SrFeIrSe6 (P312); DFT-LDA (remark: doubtful); formation enthalpy: -0.5 eV/atom